Computed values

1. isolated Al2O3(001) slab of 6 cation layers built from the θ phase (C2/m), 11.8 × 2.9 × 5.6 Å cell setting, 2×1 lateral supercell, uptake of 2 HF per 34 Å² of each surface: LDA on r2SCAN+rVV10 geometries (remark: not checked against measurements) adsorption energy per HF relative to the bare film (negative if favorable) -3.231 eV
2. amorphous oxide with a metal composition of In:Ga:Zn = 1:1:2, Ga atom (bonded to 4 O at 1.82 to 1.85 Å), pristine, quenched model 8: HSE06 on r2SCAN geometries (remark: such values missed their lab check; a learned potential made the glass) C_Q(⁷¹Ga) -9.2 MHz
3. Ca and Hf co-doped wurtzite Al0.67Sc0.33N (4.17% and 4.17% of cation sites, respectively), unstressed, disorder represented by a single Al28Sc16Hf2Ca2N48 quasirandom cell: hybrid DFT (HSE06) (remark: not checked against measurements) a-axis length 3.316 Å, c-axis lattice constant 5.019 Å
4. amorphous In-Ga-Zn oxide (In:Ga:Zn = 3:1:1), Zn atom (neighbours O at 1.91, 1.99 and 2.00 Å; H at 1.62 Å; nearest metal In at 3.01 Å; 1.62 Å from the defect) at an O vacancy with one H 3.9 Å away (charge -1; as H on metal; the missing O was bonded to 2 In and 1 Zn; the metals nearest to the vacant site are Ga at 1.1 Å, Zn at 1.8 Å, Zn at 2.0 Å, In at 3.3 Å and Zn at 3.4 Å): HSE06 on r2SCAN geometries (remark: such values missed their lab check; a learned potential made the glass; it may ionize in a larger cell; metals trap two of the electrons, and in HSE06 such forms are almost never as stable as charge +1) C_Q (e²qQ/h) of ⁶⁷Zn 16.1 MHz, η (EFG) 0.50
5. H/Si(110) at a coverage of one H on every top-layer Si atom, etch step F2(g) → F (on the site's neighbour Si) + F (on the site's own Si), with the surface's Si-Si parted (the first reaction of F2 near the Si-Si back bond of (*Si)(*SiH)SiF2; once the site has reacted with 1 HF), periodic slab with a lateral area of 1.25 nm²: r2SCAN+rVV10 (remark: this method missed its lab check on barriers; another bond may react more easily; the saddle may be that of another motion) ΔE‡ relative to the adsorbed reactants 0.01 eV, barrier height relative to the separated reactants -0.11 eV, energy barrier for the reverse reaction 7.51 eV, overall forward barrier (maximum energy rise between any two states in reaction order) 0.01 eV
6. sinoite (Si2N2O), oxygen antisite on the nitrogen site next to a nitrogen antisite on the oxygen site, charge +1, spin 1/2, about C1 symmetry, nucleus: Si with 4 N at 1.70 to 1.72 Å, 1.7 Å from the atom with the most spin: r2SCAN on HSE06 geometries Voronoi atomic spin population ρ -0.005 electrons
7. the aqueous conversion of [Ge(C7H4O3)(OH)4]²⁻ (octahedral, singlet, ligand bound by 1 carboxyl O and 1 phenolic O) to [Ge(C7H4O3)(OH)4]²⁻ (trigonal bipyramidal, singlet, ligand bound by 1 phenolic O), ligand, in any protonation state: salicylate: r2SCAN-D4/SMD//B3LYP-D4 with no outer waters (remark: not checked against measurements) standard Gibbs free energy change at 25 °C 16.0 kJ mol⁻¹
8. monoclinic HfO2, hafnium-site tantalum next to hafnium-site strontium, charge -2, spin 1/2, about C1 symmetry, nucleus: Sr with 7 O at 2.28 to 2.47 Å, part of the defect, 3.32 Å from the atom with the most spin: hybrid DFT (HSE06) (remark: the isotropic part lacks core polarization) a_iso(⁸⁷Sr) -0.03 MHz, axial hyperfine constant b(⁸⁷Sr) (with A∥ = a + 2b) -0.10 MHz
9. HfZrO4 in Pc, hafnium-site tungsten next to hafnium-site magnesium, polar orthorhombic phase, Hf and Zr in alternate (001) planes, charge -1, spin 1/2, about C1 symmetry, nucleus: Mg with 6 O at 2.07 to 2.26 Å, part of the defect, 3.64 Å from the atom with the most spin: hybrid DFT (HSE06) (remark: the sign means little, as η is near 1) CQ(²⁵Mg) -4.73 MHz, quadrupole asymmetry parameter 1
10. the aqueous equilibrium [TeF2(OH)2] + HF ⇌ [TeF3(OH)] + H2O: LC-ωPBE-D3(BJ)/SMD//B3LYP-D4 with no outer waters (remark: not checked against measurements, and ωB97M-V/SMD's mean absolute error on binding constants is 9.3 log units) base-10 logarithm of the equilibrium constant at 25 °C 1.2
11. atomic N adlayer on the Al/Cu-terminated θ-CuAl2(101) surface, simulation cell of 1.41 nm² in the surface plane: optB88-vdW//rev-vdW-DF2 (remark: not checked against measurements; the surface itself rearranges; at best metastable in rev-vdW-DF2; lies above a mixture of thinner and denser layers in rev-vdW-DF2) mean reaction energy per adsorbate for forming the adlayer from N2(g), at 2.1 nm⁻² -1.27 eV
12. vacancy on an O site with H incorporated, near the interface of Al2O3 on In0.5Ga0.5As(001) with As termination, 1.8 Å into the amorphous Al2O3 from interface 1, the upper (001) face of In0.5Ga0.5As terminated in arsenic, against Al2O3: hybrid DFT (HSE06) (remark: one site in one model; a metastable level; the glass itself may hold the carrier; this method missed its lab check) E(0/-1) − EV, with EV of In0.5Ga0.5As 0.40 eV
13. tetragonal ZrSiO4 in I41/amd, oxygen-site nitrogen next to oxygen-site fluorine, charge +1, spin 1/2, about Cs symmetry, nucleus: Zr with 6 O at 2.05 to 2.25 Å, 1 N at 2.30 Å and 1 F at 2.34 Å, 2.3 Å from the atom with the most spin: hybrid DFT (HSE06) e²qQ/h (⁹¹Zr) -44.7 MHz, quadrupole asymmetry parameter 0.04, Voronoi atomic spin population ρ -0.013 electrons, s-orbital spin population in the atom's PAW sphere -0.003 electrons, net p-electron spin within the atom's projector augmented-wave sphere -0.001 electrons, d-projected spin magnetization within the atom's PAW sphere -0.011 electrons
14. tetragonal rutile SnO2, tin-site beryllium, relaxed off-site Be configuration, -2 charge state: DFT (PBEsol) smallest eigenvalue of the on-site force-constant matrix of Be 3.6 eV/Å², intermediate principal value of the onsite force-constant tensor Φii of the beryllium atom 12.4 eV/Å², on-site force constant of Be along the stiffest direction 12.8 eV/Å²
15. product complex for the gas-phase silylation reaction In(CH3)3 + Si2Cl6 → In(SiCl3)(CH3)2 + SiCl3CH3, spin singlet: ωB97X-D3(BJ) In–C separation for the bond that undergoes scission in the reaction 4.08 Å, In–C Mayer BO (bond cleaved in the reaction) 0.00, Si···Si separation for the bond broken by the reaction 4.48 Å, Mayer bond order of the silicon–silicon bond that breaks during the reaction 0.00, In–Si separation for the bond created by the reaction 2.55 Å, Mayer bond order of the In–Si bond formed in the reaction 0.87
16. Ga-Zn-O in the amorphous phase (Ga:Zn at. ratio 5:1), Ga atom (with a share of the trapped electrons; neighbours O at 1.91, 1.92, 2.10 and 2.17 Å; nearest metal Ga at 2.40 Å; 4.66 Å from the defect) at interstitial H (charge -1; as a hydroxyl; nearest metals Ga at 2.3 Å, Ga at 2.4 Å, Ga at 2.4 Å, Zn at 2.7 Å and Ga at 3.1 Å): LAK on r2SCAN geometries (remark: such values missed their lab check; a learned potential made the glass; metals trap two of the electrons; includes a lasting rearrangement of the glass) C_Q(⁷¹Ga) -32.5 MHz, η (EFG) 0.27